First-principles data

[r²SCAN] hexagonal Al5V in P6_322, #182: electronic DOS in a window of about ±0.4 eV centered on the Fermi energy = 0.450 states/eV per atom, electron spin polarization in an energy window around EF = -44.93 %, maximum local spin moment = 0.868 μ_B
[SG4] Ta5Nb5C2N3 in P3m1, Ge substituting for C (site 1 of 2), 16.7% Ge: electronic DOS in a window of about ±0.4 eV centered on the Fermi energy = 0.389 states/eV per atom